DFT results

Q: What does harmonic transition-state theory on rev-vdW-DF2 give for the reaction MoO(OH)I2* + H* → MoOI2* + H2O* on Mo(111) (remark: this method missed its lab check on barriers; a bond is so stretched that an adsorbate may be little more than its pieces; the barrier may be far too high, as the path may not begin at the reactant's lowest pose; probably too high; only an estimate, as no saddle converged)?
A: The log10 of the reverse rate coefficient in s⁻¹ per surface site at 300 °C, for unit coverages of the reacting species is 2.5.

Task: estimate the harmonic transition-state theory on RPBE//rev-vdW-DF2 result for the reaction H2O* + O* → 2 OH* on Si-terminated PtSi(011) (axes b < a < c).
Answer: log10 of the reverse rate coefficient in s⁻¹ per surface site at 300 °C, for unit coverages of the reacting species -6.6

Task: estimate the harmonic transition-state theory on r2SCAN+rVV10//rev-vdW-DF2 result for NH* → H* + N* on Si-terminated CoSi2(111) (remark: the same calculation in rev-vdW-DF2 missed its lab check on barriers; the surface itself rearranges).
Answer: log10 of the reverse rate coefficient in s⁻¹ per surface site at 300 °C, for unit coverages of the reacting species 0.2

Q: What does harmonic transition-state theory on RPBE//rev-vdW-DF2 give for loss of one I atom from adsorbed SiCl2I2 to the surface, forming SiCl2I* and I*, on Si-terminated MoSi2(112) in the tetragonal phase?
A: The log10 of the reverse rate coefficient in s⁻¹ per surface site at 300 °C, for unit coverages of the reacting species is -0.5 and the log10 of the reactive sticking probability at 300 °C is -6.5.

Q: What does harmonic transition-state theory on rev-vdW-DF2 give for the reaction HCl* + O* → OH* + Cl* on Mo/N-terminated β-Mo2N(001) (remark: this method missed its lab check on barriers; no saddle, as the path falls straight to the products)?
A: The log10 of the reverse rate coefficient in s⁻¹ per surface site at 300 °C, for unit coverages of the reacting species is 0.9.

Task: estimate the harmonic transition-state theory on RPBE//rev-vdW-DF2 result for CO2(ads) → CO(ads) + O(ads) on Ir(111) at a C precoverage of 3.9 nm⁻² (1.03 nm² cell) (remark: the search may have missed a lower arrangement of the layer).
Answer: log10 of the reverse rate coefficient in s⁻¹ per surface site at 300 °C, for unit coverages of the reacting species 2.3 and base-10 logarithm of the reaction probability per incident gas molecule at 300 °C, if not blocked by the layer -17.2

Task: estimate the harmonic transition-state theory on optB88-vdW//rev-vdW-DF2 result for the reaction WO2Cl* → WO2* + Cl* on Si-terminated tetragonal WSi2(112) (remark: the same calculation in rev-vdW-DF2 missed its lab check on barriers; the surface itself rearranges; the saddle has no imaginary mode on a rigid slab).
Answer: log10 of the reverse rate coefficient in s⁻¹ per surface site at 300 °C, for unit coverages of the reacting species 8.9

Q: What does harmonic transition-state theory on r2SCAN+rVV10//rev-vdW-DF2 give for W(CO)6* + O* -> W(CO)5* + CO2* on W (110) (remark: the same calculation in rev-vdW-DF2 missed its lab check on barriers; DFT didn't follow the whole path)?
A: The log10 of the reverse rate coefficient in s⁻¹ per surface site at 300 °C, for unit coverages of the reacting species is -28.5.

Q: What does harmonic transition-state theory on optB88-vdW//rev-vdW-DF2 give for the reaction CH2CHC(O)CHCHCHC* → CH2CHC(O)CHCCHC* + H* on Ni(111) (remark: the same calculation in rev-vdW-DF2 missed its lab check on barriers)?
A: The log10 of the reverse rate coefficient in s⁻¹ per surface site at 300 °C, for unit coverages of the reacting species is 7.7.

Task: estimate the harmonic transition-state theory on optB88-vdW//rev-vdW-DF2 result for the reaction TaI4* → TaI3* + I* on Si-terminated TaSi2(10-12) (remark: the same calculation in rev-vdW-DF2 missed its lab check on barriers; the surface itself rearranges).
Answer: log10 of the reverse rate coefficient in s⁻¹ per surface site at 300 °C, for unit coverages of the reacting species 7.4

Q: What does harmonic transition-state theory on optB88-vdW//rev-vdW-DF2 give for the reaction Ta(CH3CH(CH2)CH3)Cl4* + H* → TaCl4* + CH3CH(CH3)CH3* on Al-terminated Al3Ta(110) (remark: the same calculation in rev-vdW-DF2 missed its lab check on barriers; the program warned about an electronic state)?
A: The log10 of the reverse rate coefficient in s⁻¹ per surface site at 300 °C, for unit coverages of the reacting species is -3.0.

Q: What does harmonic transition-state theory on rev-vdW-DF2 give for H abstraction from adsorbed AlH3(N(CH3)3), giving AlH2(N(CH3)3)* + H*, on Rh(111) (remark: this method missed its lab check on barriers; it probably has a faster way to split)?
A: The log10 of the reverse rate coefficient in s⁻¹ per surface site at 300 °C, for unit coverages of the reacting species is 12.2 and the log10 of the reactive sticking probability at 300 °C is 0.0.